First-principles data

Q: What does r²SCAN give for Si at the Σ11 (332)[1-10] symmetric tilt grain boundary in bcc W (substituting for W, 4.25 solute atoms per nm²)?
A: The minimum Si-W distance is 2.49 Å, the silicon solute charge by Bader partitioning is -0.46 e and the extra boundary-normal displacement of the grains compared with the clean boundary (positive = expansion) is -0.22 Å.